{"compound": "methylated amorphous SiO2 with 2.8 Si-CH3/nm² and 1.4 OH/nm² (model of SiOCH)", "system": "Si2H6 adsorbed, lateral cell area: 1.45 nm²", "method": "r²SCAN+rVV10", "remark": "one patch of a glass that a learned potential made; the slab may have a lower form", "shortest distance from the molecule's H to the surface's H [Å]": 2.20}